Computed values

r²SCAN+rVV10 with HSE06 band edges predicts that a substitutional As impurity at the Se site in monoclinic InSbSe (Pm, No. 6) (site 1a at 0.6 0 0.86, in the growth that favours it most) has a formation energy with the Fermi level at midgap of 0.50 eV.
r²SCAN with HSE06 band edges gives a substitutional P impurity at the Si site in wurtzstannite copper zinc silicon selenide (in the growth that favours it most) a formation energy with the Fermi level at midgap of 2.11 eV.
r²SCAN+rVV10 with HSE06 band edges predicts that interstitial S in Pt2SnS6 (C2/m) (in the growth that favours it most) (remark: further charges may be stable) has a formation energy with the Fermi level at midgap of 1.26 eV.
r²SCAN with HSE06 band edges predicts that a vacant Bi site in monoclinic LiAgBi2S4 (P2/m, No. 10) (site 1e at 0.5 0.5 0, in the growth that favours it most) has a formation energy with the Fermi level at midgap of -0.44 eV.
r²SCAN+rVV10 with HSE06 band edges predicts that the As self-interstitial in CaAl2Si2-type BaMg2As2 (in the growth that favours it most) (remark: further charges may be stable) has a formation energy with the Fermi level at midgap of 2.37 eV.
r²SCAN with HSE06 band edges predicts that a Ga-on-P antisite defect in monoclinic Ca3Ga2P4 (C2/c, No. 15) (site 8f at 0.11 0.33 0.48, in the growth that favours it most) has a formation energy with the Fermi level at midgap of 1.93 eV.
r²SCAN with HSE06 band edges gives Li on Zn's site in Rb2ZnH4 (Pnma) (in equilibrium with the phases into which the crystal would decompose) a formation energy with the Fermi level at midgap of 1.55 eV.
r²SCAN with HSE06 band edges gives a vacant N site in tetragonal aluminum nitride (AlN) (P42/mnm, No. 136) (in the growth that favours it most) a formation energy with the Fermi level at midgap of 1.55 eV.